| Formula | System | Functional | Remark | Result |
|---|---|---|---|---|
| amorphous Si3N4 film surface with NH2 and NH site densities of 4.3 and 4.3 nm⁻², respectively | trichloro(propyl)silane adsorbed, 1.16 nm² supercell | transition-state theory on ωB97M-V//r²SCAN+rVV10 | not checked against measurements; one patch of a glass that a learned potential made; the slab has a lower form | Arrhenius Ea for molecular desorption at 250 °C 0.64 eV; base-10 logarithm of the rate constant for desorption of the intact molecule in s⁻¹ at 150 °C 9.8; base-10 logarithm of the rate constant for desorption of the intact molecule in s⁻¹ at 250 °C 11.2; base-10 logarithm of the rate constant for desorption of the intact molecule in s⁻¹ at 350 °C 12.2; base-10 logarithm of the rate constant for desorption of the intact molecule in s⁻¹ at 450 °C 12.9 |
| amorphous SiO2 film surface with an areal OH density of 4.1/nm² | tetrakis(dimethylamido)molybdenum adsorbed, 1.45 nm² supercell | transition-state theory on rev-vdW-DF2//r²SCAN+rVV10 | not checked against measurements; one patch of a glass that a learned potential made; the slab has a lower form | Arrhenius Ea for molecular desorption at 250 °C 1.20 eV; base-10 logarithm of the rate constant for desorption of the intact molecule in s⁻¹ at 150 °C 5.4; base-10 logarithm of the rate constant for desorption of the intact molecule in s⁻¹ at 250 °C 8.1; base-10 logarithm of the rate constant for desorption of the intact molecule in s⁻¹ at 350 °C 10.0; base-10 logarithm of the rate constant for desorption of the intact molecule in s⁻¹ at 450 °C 11.3 |
| clean (110) facet of W | 1,2,4-triazole adsorbed, 1.13 nm² supercell | transition-state theory on r²SCAN+rVV10 | - | Arrhenius Ea for molecular desorption at 250 °C 2.57 eV; base-10 logarithm of the Arrhenius A factor for non-dissociative desorption in s⁻¹ at 250 °C 18.7; base-10 logarithm of the rate constant for desorption of the intact molecule in s⁻¹ at 150 °C -11.9; base-10 logarithm of the rate constant for desorption of the intact molecule in s⁻¹ at 250 °C -6.0; base-10 logarithm of the rate constant for desorption of the intact molecule in s⁻¹ at 350 °C -2.1; base-10 logarithm of the rate constant for desorption of the intact molecule in s⁻¹ at 450 °C 0.8 |
| amorphous Al2O3 film surface with an areal OH density of 7.2/nm² | MoO2Cl2 adsorbed on a full inhibitor layer of methanesulfonic acid (bound by MeSO3H + OH* → CH3SO3* + H2O; 3.6 per nm²), less one molecule per cell,, 1.11 nm² supercell | transition-state theory on optB88-vdW//r²SCAN+rVV10 | not checked against measurements; one patch of a glass that a learned potential made; the slab has a lower form; with estimated vibrations | Arrhenius Ea for molecular desorption at 400 °C 1.28 eV; base-10 logarithm of the rate constant for desorption of the intact molecule in s⁻¹ at 250 °C 5.3; base-10 logarithm of the rate constant for desorption of the intact molecule in s⁻¹ at 400 °C 8.0; base-10 logarithm of the rate constant for desorption of the intact molecule in s⁻¹ at 550 °C 9.8 |
| bare Ru(0001) | (1-ethyl-1,4-cyclohexadiene)(ethylbenzene)ruthenium adsorbed on a full inhibitor layer of acetylacetone (enol) (bound by Hacac → C5H7O2* + ½ H2; 2.5 per nm²), 1.57 nm² cell | transition-state theory on optB88-vdW//r²SCAN+rVV10 | not checked against measurements; with estimated vibrations | Arrhenius Ea for molecular desorption at 250 °C 1.13 eV; base-10 logarithm of the rate constant for desorption of the intact molecule in s⁻¹ at 150 °C 5.6; base-10 logarithm of the rate constant for desorption of the intact molecule in s⁻¹ at 250 °C 8.2; base-10 logarithm of the rate constant for desorption of the intact molecule in s⁻¹ at 350 °C 9.9 |